Computed values

| Crystal | Space group | Functional | Remark | Heat of formation [eV atom⁻¹] |
|---|---|---|---|---|
| Hf2TaS5Se | #8 | LDA | doubtful: it includes the strain energy of another functional's geometry | -1.4 |